DFT results

SrMg3Ag (P21/m) was studied in r2SCAN meta-GGA, where its states at the Fermi level equals 0.52 per eV per atom. BaFeGe2 (C2/m) was studied in r2SCAN meta-GGA, where its states at the Fermi level equals 0.44 per eV per atom. Sr3Zn3In (C2/m) was studied in r2SCAN meta-GGA, where its states at the Fermi level equals 0.63 per eV per atom. Within r2SCAN meta-GGA, ScRuRhSi2 (I-4m2) is found to have a states at the Fermi level of 0.33 per eV per atom. Ba2RuAuN (P4/mmm) was studied in r2SCAN+rVV10, where its states at the Fermi level equals 0.39 per eV per atom. MgIr3Si7 (R-3c) was studied in r2SCAN meta-GGA, where its states at the Fermi level equals 0.26 per eV per atom. Y5In (Cmmm) was studied in r2SCAN meta-GGA, where its states at the Fermi level equals 1.02 per eV per atom. Rh5IrAl6 (Cmmm) was studied in r2SCAN meta-GGA, where its states at the Fermi level equals 0.27 per eV per atom. SrCu4Zn8 (I4/mmm) was studied in r2SCAN meta-GGA, where its states at the Fermi level equals 0.40 per eV per atom. Y4Ni3RuSi4 (P-4m2) was studied in r2SCAN meta-GGA, where its states at the Fermi level equals 0.66 per eV per atom. Rb2LaPaSe4 (P2/m) was studied in r2SCAN+rVV10, where its states at the Fermi level equals 0.39 per eV per atom. Ta5Fe4P4 (I4/m) was studied in r2SCAN meta-GGA, where its states at the Fermi level equals 0.48 per eV per atom. YFeSi2 (P21/m) was studied in r2SCAN meta-GGA, where its states at the Fermi level equals 0.35 per eV per atom. Ti4CN (P21/c) was studied in r2SCAN meta-GGA, where its states at the Fermi level equals 0.53 per eV per atom. Mg2Ag5Ga2 (C2/c) was studied in r2SCAN meta-GGA, where its states at the Fermi level equals 0.27 per eV per atom. Hf2GaSi (P21/m) was studied in r2SCAN meta-GGA, where its states at the Fermi level equals 0.38 per eV per atom. La3Ni2B2N3 (I4/mmm) was studied in r2SCAN meta-GGA, where its states at the Fermi level equals 0.35 per eV per atom. Within r2SCAN meta-GGA, NiIrIn2 (P4/mmm) is found to have a states at the Fermi level of 0.31 per eV per atom. Within r2SCAN meta-GGA, Hf4NbZn5 (P4/mmm) is found to have a states at the Fermi level of 0.22 per eV per atom. Within r2SCAN meta-GGA, Mg6PtCu2 (Immm) is found to have a states at the Fermi level of 0.36 per eV per atom. Ni14CuGa (Amm2) was studied in r2SCAN meta-GGA, where its states at the Fermi level equals 1.07 per eV per atom. MnCo6Al5 (Cmmm) was studied in r2SCAN meta-GGA, where its states at the Fermi level equals 0.37 per eV per atom. Within r2SCAN meta-GGA, La2Ni6ZnGe (C2/m) is found to have a states at the Fermi level of 0.62 per eV per atom. La11Pd4Zn9 (Cmmm) was studied in r2SCAN meta-GGA, where its states at the Fermi level equals 0.76 per eV per atom. Y8BiAs3Te4 (R-3m) was studied in r2SCAN+rVV10, where its states at the Fermi level equals 0.37 per eV per atom. Nb12ZnGa3 (Pmmm) was studied in r2SCAN meta-GGA, where its states at the Fermi level equals 1.30 per eV per atom. CaLa2YTe4 (P2/m) was studied in r2SCAN+rVV10, where its states at the Fermi level equals 0.53 per eV per atom. Within r2SCAN meta-GGA, Hf3Ni4P4 (Immm) is found to have a states at the Fermi level of 0.32 per eV per atom. FePt9Sn2 (P4/mmm) was studied in r2SCAN meta-GGA, where its states at the Fermi level equals 0.44 per eV per atom. Mn2Bi3 (R-3c) was studied in r2SCAN meta-GGA, where its states at the Fermi level equals 0.52 per eV per atom. Within r2SCAN meta-GGA, Sr3Ga2Si (Pnma) is found to have a states at the Fermi level of 0.59 per eV per atom. InTi4N3 (P63/mmc) was studied in r2SCAN meta-GGA, where its states at the Fermi level equals 0.23 per eV per atom.